First-principles data

compound; symmetry; system; functional; remark; result
BeHg4SSe4; R3m; -; HSE; -; formation energy -0.34 eV/atom
As2 Cu1 Ga3 Se2; P4̄m2; at 3 GPa; LDA; -; volume 20.9 Å³/atom
Ge2 Mg3 Pt1 Zn3; P6̄2m; -; PET-OMAD-S (machine-learned potential); without LO-TO splitting; highest zone-center phonon frequency 233 cm-1
In4 N5 Y1; I4̄m2; -; HISS; -; computed smallest direct gap 1.828 eV
F6 Na1 Nb1; Fm3̄m; -; N12; -; volume 18.2 Å³/atom
C1 N1 Rb1; Pmmn; -; revPBE0; -; computed smallest direct gap 8.045 eV
Ag2 Al1 Cu1; I4/mmm; -; r²SCAN; -; volume 15.1 Å³/atom
K1 La1 Rb1 Te4 Y1; P2/m; -; r²SCAN; -; "mean electronic relative permittivity 5.611; long-wavelength refractive index (mean over directions) 2.369"
Hf1 Mo1 S3 Te1; P3m1; -; HSE06+D3(BJ); -; density of states within about 0.2 eV of the Fermi level 0.455 states/eV per atom
Ge1 O4 Sr2; P2₁/m; at 2 GPa; HSE06+BSE; -; refractive index at 589 nm with excitons 1.888
Cd1 Pb3 S2 Se2; R3m; -; HISS; -; computed smallest direct gap 1.162 eV
Ca2LaLu; P4mm; -; HISS; -; volume 40.1 Å³/atom
RhPt5; C2/m; -; HSE; -; density of states within about 0.2 eV of the Fermi level 1.115 states/eV per atom
As3 Ga4 P1; Pmm2; -; PET-OMat-S (machine-learned potential); -; volume 23.0 Å³/atom
Au1 K1 Te2; P4/mbm; on the lattice of KAuSe2; r²SCAN; without LO-TO splitting; highest zone-center phonon frequency 199 cm-1
B2 Hf3 S2 Zr1; P3m1; -; MACE-MPA-0 (machine-learned potential); without LO-TO splitting; highest zone-center phonon frequency 463 cm-1